Computed values

H atom loss from gaseous MoH(CO)4 to form Mo(CO)4 by B2GP-PLYP-D3(BJ)//ωB97X-D3(BJ) (remark: not checked against measurements) => bond dissociation energy D_0 1.51 eV
reaction 3 MoBr4(g) + SiCl4(g) + 8 H2(g) → Mo3Si(s) + 12 HBr(g) + 4 HCl(g) by rev-vdW-DF2 (remark: this method missed its lab check, putting depositions too far uphill) => electronic contribution to the reaction energy 4.18 eV, Gibbs free energy of reaction at 200 °C and 1 bar partial pressure of each gas 1.46 eV, Gibbs free energy of reaction at 300 °C and 1 bar partial pressure of each gas 0.91 eV, Gibbs free energy of reaction at 400 °C and 1 bar partial pressure of each gas 0.39 eV
adsorbate-free Ru(0001) against model SiOCH (methylated a-SiO<sub>2</sub>, 2.8 Si-bound CH<sub>3</sub> and 1.4 OH per square nanometre), initial uptake of (2,4-dimethylpentadienyl)(ethylcyclopentadienyl)ruthenium after the inhibitor butanal (100 Pa; a layer with a one-molecule gap in each cell wherever it stays), partial pressure of the precursor: 10 Pa by transition-state theory on rev-vdW-DF2//r²SCAN+rVV10 (no better than guessing on published processes) (remark: this method missed its lab check on sticking probabilities; first steps on ideal surfaces, not a film's selectivity; one patch of a glass that a learned potential made; the limits are for a further step that takes 1 s or no time; the slab may have a lower form; this approach missed its lab check on selectivity; uptake on Ru(0001) may be too high; uptake on SiOCH may be too low) => lower bound on log10(r<sub>uptake</sub> on Ru(0001) / r<sub>uptake</sub> on SiOCH) at 150 °C 7.9, upper limit of the log10 uptake-rate ratio Ru(0001)/SiOCH at 150 °C 9.4
H-terminated Si(001)-(2×1) except at the reaction site, reaction SiH2Cl2(g) → SiHCl2* + H* (dissociative adsorption; SiHCl2 goes to the Ge atom and H to the Si atom) at the two atoms of one dimer (bare Si and bare Ge), 2.36 nm² slab cell by rev-vdW-DF2//r²SCAN+rVV10 (remark: not checked against measurements) => E<sub>ads</sub> of the unreacted molecule (negative = bound) -0.36 eV, reaction energy relative to the separated reactants -1.96 eV
Cl on O's site in amorphous In-Zn oxide (In:Zn = 1:2), at an O site originally bonded to Zn at 1.96 Å, Zn at 2.03 Å, In at 2.06 Å, In at 2.46 Å, Fermi level at the conduction band minimum, against ½Cl2 and ½O2 by DD-PBE0 (remark: a learned potential made the glass; not checked against measurements; one site in one model; a lower form of another sort isn't counted) => defect formation energy, q = +1 1.35 eV
Si substituting for Mo at the coincidence interface of tetragonal MoSi2(110) with TiN(001), one antisite atom per 1.06 nm², 6:12 coincidence of surface cells, 1.7° rotation, TiN strained by 2.7% and -3.8% by r2SCAN meta-GGA (remark: not checked against measurements; an idealized interface, with no sites tried inside the TiN) => min E<sub>seg</sub> vs. substitutional solute in bulk MoSi<sub>2</sub> (E<sub>seg</sub> < 0: segregation favored) -3.78 eV
wurtzite-type AlN with beryllium substituted on 12.5% and silicon on 12.5% of the cation sites, σ = 0, single SQS configuration, Al<sub>36</sub>Be<sub>6</sub>Si<sub>6</sub>N<sub>48</sub> by r²SCAN+rVV10 (remark: this method missed its lab check) => ε<sub>∞</sub> perpendicular to c 4.27, ε∞ (E ∥ c) 4.48
InGaZnO<sub>4</sub> with an amorphous structure, O atom (bonded to 1 In, 1 Ga and 2 Zn; 3.55 Å from the defect) at an O vacancy holding one H (charge +1; as H on metal; the missing O was bonded to 1 In and 3 Ga; nearest metals Ga at 2.0 Å, Ga at 2.3 Å, Ga at 2.4 Å, In at 2.5 Å and Ga at 3.7 Å) by r2SCAN meta-GGA (remark: not checked against measurements; a learned potential made the glass; without the cell's charged background, about 0.2 eV higher per unit of positive charge; with the core hole its sign may differ) => initial-state O 1s binding energy relative to the average for oxygen in the defect-free film -0.19 eV, O 1s binding energy shift without final-state effects, relative to the same atom in the absence of the defect 0.05 eV